Calculations on rock-salt ZrN in No. 225 (+2.4% uniaxial strain along [001]) with r2SCAN yield a D_calc of 7.135 g/cm3, a nearest-neighbor distance averaged over all atoms of 2.284 angstrom, a minimum first-shell coordination distance d_min of Zr of 2.284 angstrom, a maximum distance from Zr to its first-shell neighbors of 2.348 angstrom and an average lateral strain of -0.409 %. In experiments on unstrained ZrN (cubic, Fm-3m), the density is 7.09 g/cm³ (298 K).

With MACE-MPA-0+D3(BJ) (machine-learned potential), we obtain for BaSr2NiO4 in No. 15 a lowest optical phonon frequency at Γ (imaginary shown as negative) of 55.82 cm^-1.

With SevenNet-l3i5 (machine-learned potential), we obtain for ordered LaIn0.5Ga1.5Al2 in No. 38 (remark: without LO-TO splitting) an ω_max(Γ) of 271 cm^-1.

Calculations on BaNiCl6 in No. 166 with r2SCAN yield a formation energy per atom of -1.43 eV atom⁻¹.

Calculations on In2Al2N3As in No. 25 with LAK (remark: doubtful: it includes the strain energy of another functional's geometry) yield a formation energy per atom of -0.50 eV atom⁻¹.

With HSE03, we obtain for VCr2 in No. 227 a cell volume per atom of 12.1 Å3/atom.

Calculations on KNaS2O5 in No. 11 with PBEsol yield an avg. distance from Na to its 7 NNs of 2.683 angstrom.

With r2SCAN, we obtain for Pt4Pd3Si in No. 139 a lowest optical phonon frequency at Γ (imaginary shown as negative) of 70.06 cm^-1.

Calculations on Cs2RbIrO6 in Fm-3m with HSE06 yield a formation energy per atom of -0.77 eV atom⁻¹.

Calculations on Li3UO4 in No. 139 (+3% uniaxial strain along [100], other dimensions held) with PET-OMat-S (machine-learned potential) yield an elastic strain energy of 5.815 meV per atom and an axial stress under uniaxial loading (tensile positive) of 5.501 GPa.

Calculations on TiZn2Si in No. 123 (-2% biaxial strain in the (001) plane) with PBEsol yield a cell volume per atom of 13.4 Å3/atom.

Calculations on NbW2Pd3 in No. 123 with PBEsol yield a computed band gap Eg of 0.00 eV.